Simulation summary

Q: What does Boltzmann equation in the hybrid HSE06 give for W₂YLiO₈ (No. 13)?
A: The fraction of the lattice thermal conductivity due to wave-like tunneling at 300 K with the HSE06 hybrid functional is 20.4 %, the ratio of largest to smallest principal lattice thermal conductivity at 300 K from the phonon Boltzmann equation at the HSE06 level is 2.02, the lattice thermal conductivity along the least conductive direction at 300 K (BTE, HSE06) is 1.46 W/(m K), the HSE06 average phonon linewidth-to-frequency ratio at 300 K is 3.7 % and the average κL at 300 K (HSE06, BTE) is 2.18 W/(m K).

Task: estimate the Boltzmann equation in the hybrid HSE06 result for Sr₂GeO₄ (No. 164).
Answer: fraction of the lattice thermal conductivity due to wave-like tunneling at 300 K with the HSE06 hybrid functional 15.83 %, ratio of largest to smallest principal lattice thermal conductivity at 300 K from the phonon Boltzmann equation at the HSE06 level 2.18, lattice thermal conductivity along the least conductive direction at 300 K (BTE, HSE06) 1.39 W/(m K), HSE06 average phonon linewidth-to-frequency ratio at 300 K 3.6 % and average κL at 300 K (HSE06, BTE) 1.93 W/(m K)

Q: What does Boltzmann equation in the hybrid HSE06 give for orthorhombic HfSrO₃ (No. 62)?
A: The fraction of the lattice thermal conductivity due to wave-like tunneling at 300 K with the HSE06 hybrid functional is 11.97 %, the ratio of largest to smallest principal lattice thermal conductivity at 300 K from the phonon Boltzmann equation at the HSE06 level is 1.04, the lattice thermal conductivity along the least conductive direction at 300 K (BTE, HSE06) is 4.33 W/(m K), the HSE06 average phonon linewidth-to-frequency ratio at 300 K is 2.8 % and the average κL at 300 K (HSE06, BTE) is 4.42 W/(m K).
Experiment gives it a thermal conductivity of 5.2 W/(m K) (orthorhombic perovskite, polycrystal, 298 K, corrected to full density).

Task: estimate the Boltzmann equation in the hybrid HSE06 result for CoCu₂SiO₅ (No. 12).
Answer: fraction of the lattice thermal conductivity due to wave-like tunneling at 300 K with the HSE06 hybrid functional 17.15 % and HSE06 average phonon linewidth-to-frequency ratio at 300 K 4.9 %

Task: estimate the Boltzmann equation in the hybrid HSE06 result for CrNiCsF₆ (No. 74).
Answer: fraction of the lattice thermal conductivity due to wave-like tunneling at 300 K with the HSE06 hybrid functional 26.26 % and HSE06 average phonon linewidth-to-frequency ratio at 300 K 4.1 %